Computed values

When a sheet of C (-0.5% uniaxial strain in its plane, at right angles to a shortest lattice vector) is calculated with GFN1-xTB (tight binding), the calculated band gap is 0.0 eV.
We ran PBE+D3 on a sheet of Cd2PCl (+2.4% uniaxial strain in its plane, at right angles to a shortest lattice vector) (remark: doubtful: so small a gap may close between the k-points) and found that its calculated band gap is 0.0 eV.
We ran HSE06@PBE on Zn2Mg2S3Se (space group Amm2) (+1% biaxial strain in the (100) plane) and found that its calculated band gap is 3.0 eV.
We ran HSE06@PBE on HfSnSiO6 (space group P2221) (P2221 order with 0% unlike pairs) and found that its calculated band gap is 4.3 eV.